{"formula": "C49 ZrSi2", "case": "(101) top surface, current along [10-1], single crystal with fully diffuse surfaces", "xc": "r2SCAN + a Boltzmann size-effect model", "remark": "not checked against measurements; its bulk resistivity comes from a calculation that missed its lab check", "square-wire resistivity at 295 K (5 nm wide) [μΩ cm]": 39.8, "square-wire resistivity at 295 K (10 nm wide) [μΩ cm]": 26.6, "square-wire resistivity at 295 K (20 nm wide) [μΩ cm]": 19.8}
{"formula": "Nb1 Rh3", "sg": "Pm-3m", "case": "(110) top surface, current along [001], single crystal with fully diffuse surfaces", "xc": "r2SCAN + a Boltzmann size-effect model", "remark": "not checked against measurements; its bulk resistivity comes from a calculation that missed its lab check", "square-wire resistivity at 295 K (5 nm wide) [μΩ cm]": 26.7, "square-wire resistivity at 295 K (10 nm wide) [μΩ cm]": 17.6, "square-wire resistivity at 295 K (20 nm wide) [μΩ cm]": 12.9}
{"formula": "Ca1 Ni2 P2", "sg": "I4/mmm", "case": "(110) top surface, current along [1-11], single crystal with fully diffuse surfaces", "xc": "r2SCAN + a Boltzmann size-effect model", "remark": "not checked against measurements; its bulk resistivity comes from a calculation that missed its lab check", "square-wire resistivity at 295 K (5 nm wide) [μΩ cm]": 31.3, "square-wire resistivity at 295 K (10 nm wide) [μΩ cm]": 21.3, "square-wire resistivity at 295 K (20 nm wide) [μΩ cm]": 16.3}
{"formula": "AlB2-type MgB2", "sg": "P6/mmm", "case": "(0001) top surface, current along [11-20], single crystal with fully diffuse surfaces", "xc": "r2SCAN + a Boltzmann size-effect model", "remark": "not checked against measurements; its bulk resistivity comes from a calculation that missed its lab check", "square-wire resistivity at 295 K (5 nm wide) [μΩ cm]": 23.9, "square-wire resistivity at 295 K (10 nm wide) [μΩ cm]": 15.9, "square-wire resistivity at 295 K (20 nm wide) [μΩ cm]": 11.3}
{"formula": "Ge2 Sc1", "sg": "Cmcm", "case": "(101) top surface, current in that plane and perpendicular to [10-1], single crystal with fully diffuse surfaces", "xc": "r2SCAN + a Boltzmann size-effect model", "remark": "not checked against measurements; its bulk resistivity comes from a calculation that missed its lab check", "square-wire resistivity at 295 K (5 nm wide) [μΩ cm]": 75.9, "square-wire resistivity at 295 K (10 nm wide) [μΩ cm]": 52.9, "square-wire resistivity at 295 K (20 nm wide) [μΩ cm]": 41.5}
{"formula": "Heusler Ni2HfAl", "sg": "Fm-3m", "case": "averaged over orientations, single crystal with fully diffuse surfaces", "xc": "r2SCAN with spin–orbit coupling + a Boltzmann size-effect model", "remark": "not checked against measurements; its bulk resistivity comes from a calculation that missed its lab check", "square-wire resistivity at 295 K (5 nm wide) [μΩ cm]": 60.5, "square-wire resistivity at 295 K (10 nm wide) [μΩ cm]": 49.4, "square-wire resistivity at 295 K (20 nm wide) [μΩ cm]": 44.0, "square-wire resistivity at 295 K (50 nm wide) [μΩ cm]": 41.0}
{"formula": "Ca2 Mg1 Pt2", "sg": "Immm", "case": "(010) top surface, current in that plane and perpendicular to [100], single crystal with fully diffuse surfaces", "xc": "r2SCAN + a Boltzmann size-effect model", "remark": "not checked against measurements; its bulk resistivity comes from a calculation that missed its lab check", "square-wire resistivity at 295 K (5 nm wide) [μΩ cm]": 40.8, "square-wire resistivity at 295 K (10 nm wide) [μΩ cm]": 26.6, "square-wire resistivity at 295 K (20 nm wide) [μΩ cm]": 19.3}
{"formula": "Be2 Nb3", "sg": "P4/mbm", "case": "(110) top surface, current along [001], single crystal with fully diffuse surfaces", "xc": "r2SCAN + a Boltzmann size-effect model", "remark": "not checked against measurements; its bulk resistivity comes from a calculation that missed its lab check", "square-wire resistivity at 295 K (5 nm wide) [μΩ cm]": 38.8, "square-wire resistivity at 295 K (10 nm wide) [μΩ cm]": 33.8, "square-wire resistivity at 295 K (20 nm wide) [μΩ cm]": 31.4}